Compound; Symmetry; Method; Remark; ΔE_f [eV/atom]
rhombohedral CoPt4 intermetallic; #166; PET-OMat-S (machine-learned potential); -; -0.04
orthorhombic Mo2WPt6Ni3 intermetallic; #65; rev-vdW-DF2; doubtful: it includes the strain energy of another functional's geometry; -0.23
ZrCu4Al; F-43m; PBEsol; -; -0.21
monoclinic TaTiSi3C5; #8; optB88-vdW; doubtful: it includes the strain energy of another functional's geometry; -0.11
tetragonal YScGa intermetallic; #129; SOGGA; doubtful: it includes the strain energy of another functional's geometry; -0.46
Na2CdBr2Cl2; Cmmm; LDA; -; -1.61
tetragonal Ru4Rh5 intermetallic; #139; vdW-DF3-opt1; doubtful: it includes the strain energy of another functional's geometry; 0.01
Cs2PtF6; P-3m1; PET-MAD-S 1.6 (machine-learned potential); -; -2.42
monoclinic LuPd2Au2 intermetallic; #12; HSE06; doubtful: it includes the strain energy of another functional's geometry; -0.75
orthorhombic ordered La2YSb0.5P1.5; #38; PBEsol; -; -1.22
orthorhombic indium aluminum arsenide InAl2As3; #31; HSE06; -; -0.53
orthorhombic Mg2LaPrPt2In6; #25; MACE-MPA-0 (machine-learned potential); -; -0.59